monoclinic hafnium dioxide (space group P2$_{1}$/c), F$_\text{i}$, net spin 2 μB at charge +1 and 1 μB at charge 0, in a metastable form at charge 0 by DD-r2SCAN (remark: the same atoms are lower as another defect; the host also self-traps holes; such values missed their lab check) -> vertical optical ionization energy, hole to the valence band, initial charge state +1 2.72 eV
InGaZnO4 (space group P2/m), Si on Ga's site next to a vacancy of O, with its cations ordered, on the O site with 2 Ga + 2 Zn neighbours at a mean 1.99 Å, net spin 1 μB at charge +2 and 0 μB at charge +1, in a metastable form at charge +2 by r2SCAN (remark: one charge is never the lowest (negative U); the pair isn't bound at some charges; such energies were too low in their lab check) -> vertical optical ionization energy, hole to the valence band, initial charge state +2 1.76 eV